non-crystalline Ga2O3, missing O atom, site-to-site average
functional: hybrid DFT (HSE06)
remark: this method failed its lab check; a learned potential made the glass
transition level above valence band (+2/+1): 3.61 eV
transition level below conduction band (+2/+1): 0.14 eV
transition level above valence band (+1/0): 2.46 eV
transition level below conduction band (+1/0): 1.29 eV
transition level above valence band (+2/0): 3.04 eV
transition level below conduction band (+2/0): 0.71 eV

non-crystalline HfSiO4, P dopant on a Si site, site-to-site average
functional: DFT (r2SCAN)
remark: the same calculation in HSE06 failed its lab check; a learned potential made the glass
transition level above valence band (+1/0): 4.25 eV
transition level above valence band (0/-1): 2.46 eV
transition level above valence band (+1/-1): 3.36 eV

non-crystalline SiN1.333, interstitial N, site-to-site average
functional: DFT (r2SCAN)
remark: the same calculation in HSE06 failed its lab check in oxides; a learned potential made the glass
transition level above valence band (+1/0): 0.12 eV
transition level above valence band (0/-1): 0.78 eV
transition level above valence band (-1/-2): 1.95 eV
transition level above valence band (-2/-3): 1.77 eV
transition level above valence band (+1/-1): 0.45 eV
transition level above valence band (-1/-3): 1.86 eV

amorphous LaAlO3, Nb on Al's site, mean over sites
functional: hybrid DFT (HSE06)
remark: this method failed its lab check; a learned potential made the glass
transition level above valence band (+2/+1): 3.49 eV
transition level below conduction band (+2/+1): 1.78 eV
transition level above valence band (+1/0): 4.13 eV
transition level below conduction band (+1/0): 1.14 eV
transition level above valence band (0/-1): 4.65 eV
transition level below conduction band (0/-1): 0.62 eV

non-crystalline HfO2, Yb dopant on a Hf site, site-to-site average
functional: DFT (r2SCAN)
remark: the same calculation in HSE06 failed its lab check; a learned potential made the glass
transition level above valence band (0/-1): 0.31 eV
transition level above valence band (-1/-2): 3.41 eV

non-crystalline GeO2, Ag at an interstitial site, site-to-site average
functional: hybrid DFT (HSE06)
remark: this method failed its lab check; a learned potential made the glass
transition level above valence band (+1/-1): 4.31 eV
transition level below conduction band (+1/-1): 0.92 eV

non-crystalline AlN, C at an interstitial site, site-to-site average
functional: hybrid DFT (HSE06)
remark: this method failed its lab check in oxides; a learned potential made the glass
transition level above valence band (+2/+1): 1.92 eV
transition level below conduction band (+2/+1): 1.60 eV
transition level above valence band (+1/0): 1.83 eV
transition level below conduction band (+1/0): 1.69 eV
transition level above valence band (0/-1): 2.40 eV
transition level below conduction band (0/-1): 1.12 eV

non-crystalline La2O3, N at an interstitial site, site-to-site average
functional: hybrid DFT (HSE06)
remark: this method failed its lab check; a learned potential made the glass
transition level above valence band (+1/-3): 2.51 eV
transition level below conduction band (+1/-3): 2.28 eV